DFT results

Crystal; Case; Theory; Remark; E_onset (O K-edge, σ = 0.25 Mb) [eV]; Center of gravity of the O K-edge absorption from 528 to 548 eV [eV]; O K-edge NEXAFS peak position (1st of 3) [eV]; Energy of the 2nd of 3 peaks in the O K-edge XANES [eV]; O K-edge absorption peak energy (3rd of 3 peaks) [eV]
a-InGaZnO4 (low density, 4.75 g/cc); O atom (neighbours Zn at 1.86 Å (which has 3 O), Zn at 1.93 Å (4 O), In at 2.05 Å (5 O)), quenched structure 1, no defects, broadening of 1 eV, energy axis shifted so the ZnO peak matches experiment; r2SCAN with a full core hole; "such values missed their lab check; a learned potential made the glass"; 531.60; 538.40; 533.6; 536.1; 542.7